Calculated properties

- Al_5 on F-terminated TiN(111), F filling every site of the next N layer, adsorbed without reacting with the surface: PBEsol (remark: the same calculation in r2SCAN+rVV10 missed its lab check; a lower flat form between the capping groups may have been missed; a larger cell may hold a lower, longer shape; rests on an intact structure that is metastable against reacting with the surface; an idealized termination) heaped or upright form energy, taken relative to the flat-lying form -0.28 eV
- Ti_2 on β-Si₃N₄(101̄0) (4.5 NH₂ nm⁻² and 4.5 NH nm⁻²), adsorbed without reacting with the surface: rev-vdW-DF2 (remark: the same calculation in r2SCAN+rVV10 missed its lab check; may include a change of the surface itself; rests on an intact structure that is metastable against reacting with the surface; the flat form isn't level) heaped or upright form energy, taken relative to the flat-lying form 0.66 eV
- adsorbed 6-atom Co cluster on hydroxylated monoclinic-phase HfO₂(1̄11) carrying 2.3 terminal and 2.3 bridging OH per nm², adsorbed without reacting with the surface: PBEsol (remark: the same calculation in r2SCAN+rVV10 missed its lab check; rests on an intact structure that is metastable against reacting with the surface) heaped or upright form energy, taken relative to the flat-lying form -0.63 eV
- Sb_5 cluster adsorbed on Rh(111), adsorbed without reacting with the surface: RPBE (remark: the same calculation in r2SCAN+rVV10 missed its lab check) heaped or upright form energy, taken relative to the flat-lying form 2.71 eV
- a 4-atom Re cluster on bare rutile TiO2(110), unreacted with the surface: r2SCAN+rVV10 (remark: this method missed its lab check; rests on an intact structure that is metastable against reacting with the surface; depends on the slab's thickness) heaped or upright form energy, taken relative to the flat-lying form -0.17 eV
- clean NiAl(110) surface with an adsorbed In_3 cluster, adsorbed without reacting with the surface: RPBE (remark: the same calculation in r2SCAN+rVV10 missed its lab check) heaped or upright form energy, taken relative to the flat-lying form 0.54 eV
- a 2-atom Fe cluster on α-cristobalite SiO2(101) with 2.4 OSiMe3 and 2.4 OH per nm², unreacted with the surface: PBEsol (remark: the same calculation in r2SCAN+rVV10 missed its lab check; may include a change of the surface itself; an atom lies within the surface; rests on an intact structure that is metastable against reacting with the surface; the flat form isn't level) heaped or upright form energy, taken relative to the flat-lying form 0.02 eV
- Sb_4 adsorbed on 4H-SiC(0001) precovered with 1 ML of H (one atop each topmost Si), adsorbed without reacting with the surface: rev-vdW-DF2 (remark: the same calculation in r2SCAN+rVV10 missed its lab check) heaped or upright form energy, taken relative to the flat-lying form -1.78 eV
- a 5-atom Ru cluster on bare monoclinic WO3(001), unreacted with the surface: r2SCAN+rVV10 (remark: this method missed its lab check; an atom lies within the surface; the flat form isn't level) heaped or upright form energy, taken relative to the flat-lying form -1.13 eV
- Mg6 cluster adsorbed on monolayer MoTe₂, adsorbed without reacting with the surface: rev-vdW-DF2 (remark: the same calculation in r2SCAN+rVV10 missed its lab check) heaped or upright form energy, taken relative to the flat-lying form 0.19 eV
- Mn_6 on bare CoSi₂(111) terminated by a Si-Co-Si trilayer, adsorbed without reacting with the surface: r2SCAN+rVV10 (remark: this method missed its lab check; a larger cell may hold a lower, longer shape; the flat form isn't level) heaped or upright form energy, taken relative to the flat-lying form 0.69 eV
- supported Mg_2 cluster on bare WC(0001), W-terminated, adsorbed without reacting with the surface: RPBE (remark: the same calculation in r2SCAN+rVV10 missed its lab check; the heaped form may be barely stable, or a saddle) heaped or upright form energy, taken relative to the flat-lying form 1.13 eV
- Fe2 cluster on freestanding monolayer MoS₂ with one in 16 top S atoms missing, adsorbed without reacting with the surface: rev-vdW-DF2 (remark: the same calculation in r2SCAN+rVV10 missed its lab check; only one of the forms has an atom in the vacancy; its magnetic state differs between methods) heaped or upright form energy, taken relative to the flat-lying form 2.21 eV